Simulation summary

At the DFT (PBEsol) level, Mg2Cd2Hg4TeSe7 (#107) shows a formation enthalpy of -0.40 eV per atom.

At the r²SCAN+D3(BJ)-ATM level, LiScIrSb (#216) shows a formation enthalpy of -0.93 eV per atom.